Simulation summary

PBEsol on HSE06 geometries gives the C$_{O}$–Ca$_{Zr}$ complex in monoclinic zirconia (charge -1, spin 1/2, on the O site with 3 Zr at a mean 2.09 Å, about C1 symmetry, nucleus: C with 1 O at 1.44 Å and 2 Zr at 2.15 to 2.25 Å, part of the defect and with the most spin) an isotropic ¹³C hyperfine coupling a of 55.5 MHz, an axial ¹³C hyperfine coupling b (A∥ = a + 2b) of 54.6 MHz and a net spin on the atom (in its Voronoi cell) of 0.626 electrons.
HSE06 on r2SCAN geometries gives an O atom (bonded to 2 In and 1 Zn; 3.22 Å from the defect) at an O vacancy (charge 0; the missing O was bonded to 2 In and 2 Zn; nearest metals Zn at 1.5 Å, In at 1.9 Å, In at 2.0 Å, Zn at 2.9 Å and Zn at 3.5 Å) in In-Ga-Zn oxide (amorphous, 5:1:3 metal atomic ratio) (remark: such values missed their lab check; a learned potential made the glass; the structure isn't a minimum in HSE06) a quadrupole coupling C_Q of ¹⁷O of 5.38 MHz.
r2SCAN gives an O atom (bonded to 2 In and 1 Ga; 2.77 Å from the defect) at an O vacancy (charge 0; the missing O was bonded to 3 In and 1 Zn; nearest metals In at 1.8 Å, In at 2.1 Å, Zn at 2.4 Å, In at 2.4 Å and Ga at 2.9 Å) in In-Ga-Zn oxide (amorphous, 3:1:1 metal atomic ratio) (remark: such values missed their lab check; a learned potential made the glass) a quadrupole coupling C_Q of ¹⁷O of 5.45 MHz and a field-gradient asymmetry η of 0.42.
r2SCAN on rescaled PBEsol geometries predicts that a freestanding 1.19-nm-thick (0001)-oriented thin film of cobalt (P6$_{3}$/mmc) (slab of 6 atomic layers, ordered Cl adlayer (9.6 atoms/nm²) on the top surface, 300 K, transport along [11$\bar{2}$0]) (remark: not checked against measurements; the adsorbed atoms are so close that they probably repel and overlap; for the clean film: a lower magnetic state may have been missed) has a ratio to the clean film's ballistic conductance (along the same crystal direction) of 0.892.
DD-r2SCAN gives the B$_{C}$–V$_{Si}$ complex in 4H-silicon carbide (h site of Si, k site of C, net magnetization 1 μB in the 0 charge state and 2 μB in the -1 charge state, 0 charge state in a metastable structure) (remark: the same atoms are lower as another defect; may be a broken-symmetry spin state) a mass-weighted displacement ΔQ between the charge states (0/-1) of 0.93 amu^½ Å and a largest displacement of an atom between the charge states (0/-1) of 0.18 Å.
HSE06 predicts that Sc on Hf's site next to W on Hf's site in monoclinic HfO2 (P21/c) (charge +2, spin 1/2, about C1 symmetry, nucleus: Hf with 7 O at 2.03 to 2.20 Å, 2.14 Å from the atom with the most spin) has a net spin on the atom (in its Voronoi cell) of -0.014 electrons, a net s spin on the atom (in its PAW sphere) of -0.001 electrons, a net p spin on the atom (in its PAW sphere) of -0.001 electrons and a net d spin on the atom (in its PAW sphere) of -0.014 electrons.
DD-PBE0 on HSE06 geometries gives the point defect Ti$_{i}$ in diamond cubic silicon (charge 0, spin 1, about C3v symmetry, nucleus: Si with 4 Si at 2.33 to 2.44 Å and 1 Ti at 2.43 Å, 2.43 Å from the atom with the most spin) (remark: the ground state is unsure; the isotropic part lacks core polarization) an isotropic ²⁹Si hyperfine coupling a of 20.7 MHz and an axial ²⁹Si hyperfine coupling b (A∥ = a + 2b) of -0.58 MHz.
r2SCAN predicts that a nitrogen dangling bond with three Ga neighbours plus an added F atom, near the interface of an Al$_{2}$SiO$_{5}$ on GaN(0001) stack (N-face GaN(000$\bar{1}$)/Al$_{2}$SiO$_{5}$, interface no. 2, 1.2 Å on the GaN side) (remark: one site in one model; shallow levels aren't counted; a lower structure may be missing; the passivant doesn't stay bonded at the defect; the defect moves or rebonds away from this site; its depth differs with its charge) has a stable charge with the Fermi level at the VBM of GaN of -1 e and a stable charge with the Fermi level at the CBM of GaN of -2 e.
PBEsol ΔSCF on r2SCAN geometries predicts that the Hf$_{Ga}$–In$_{Ga}$ complex in β-gallium oxide (charge +1, on the Ga site with 6 O at 1.94 to 2.07 Å, atom: Hf with 6 O at 2.01 to 2.15 Å, part of the defect) (remark: such values missed their lab check, which had only other elements; the frozen core may make Hf's shifts 10 to 20% too large) has a core-level Hf 4f binding-energy shift (relative to Hf on Ga's site at charge +1) of 0.00 eV.
r2SCAN+rVV10 predicts that a surface Si atom (bonded to 3 N, and to N of the adsorbate; 0.3 Å below the adsorbate-free surface's top heavy atom) beside reacted SiMe3(NHSiMe3) (split into C5H16NSi2 (on N and Si) and CH3 (on Si)) on pristine (0001) facet of β-phase Si$_{3}$N$_{4}$ (adsorbed at a surface density of 0.67 × 10¹⁴ per cm²) (remark: the surface is metastable, as it has a lower form; other products may be lower) has a shortest bond length Si-N of 1.63 Å, a longest bond length Si-N of 1.79 Å and a bond length Si-N (to the adsorbate) of 1.86 Å.
r2SCAN+rVV10 gives a free-standing (0001) La$_{2}$O$_{3}$ slab (hexagonal, P-3m1) comprising 6 cation layers (indexed on a 3.9 × 3.9 × 6.1 Å cell, 2×2 cell, bare, doped with 1 Hf for La and 1 N for O per 53 Å² cell, dopants in the middle layers) (remark: not checked against measurements; the k-mesh can miss a band edge) an ionisation energy (face with the higher vacuum level) of 5.55 eV, an ionisation energy (face with the lower vacuum level) of 5.25 eV, an electron affinity (face with the higher vacuum level) of 1.61 eV, an electron affinity (face with the lower vacuum level) of 1.30 eV and a theoretical band gap (counting any surface states) of 3.94 eV.
HSE06 ΔSCF on r2SCAN+rVV10 geometries predicts that an O atom (in C3H8O2V; bonded to V) of the adsorbed product of the step O-VO(OiPr)2* → O-VHO(OiPr)* + Me2C=O (earlier: VO(OiPr)3 binds at O-H and loses OiPr as iPrOH) on SiO$_{2}$(101) (α-cristobalite, single SiOH: 4.9 nm⁻²) (adsorbed at a surface density of 0.61 × 10¹⁴ per cm²) (remark: its lab check passed, but had no case like this; the product may have lower forms) has a core-level O 1s binding energy (from the vacuum level of the adsorbate-free surface, calibrated to one measured line) of 537.00 eV and a core-level O 1s binding-energy shift (relative to the substrate's own line) of -0.95 eV.
RPBE//rev-vdW-DF2 predicts that the reaction Ir(MeCp)(chd)* + O* → Ir(MeCp)* + cyclo[CH(O)CHCH2CH2CHCH]* on Ir(111) precovered with 5.0 O per nm² (1.61 nm² cell, chd: 1,3-cyclohexadiene) (remark: the path may rise further; only an estimate, as no saddle converged) has an activation barrier from the separately adsorbed reactants of 0.29 eV.
PBEsol on r2SCAN geometries predicts that the point defect Fe$_{i}$ in titanium silicon carbide (P6$_{3}$/mmc) (remark: not checked against measurements) has a solution energy (against bulk Fe) of 0.89 eV.
r2SCAN+rVV10 gives an isolated Zr adatom on Al(100) a distance to the nearest Al atom (at its lowest site) of 2.71 Å, a height above the clean surface's outermost atom (at its lowest site) of 1.63 Å and a magnitude of its Hirshfeld spin moment (at its lowest site) of 0.00 μB.
r2SCAN gives diffusion of the interstitial O along the coincidence interface of C54 TiSi2(001) with N-terminated TiN(111) (matched at 7:19 surface cells, rotated by 4.2°, TiN strained by -3.1% and -3.6%, with a the shortest axis and c the longest) (remark: this method missed its lab check; an idealized interface; some host atoms leave their sites in the lowest form) a segregation energy from the same defect in bulk TiSi2 (negative if bound) of -2.61 eV.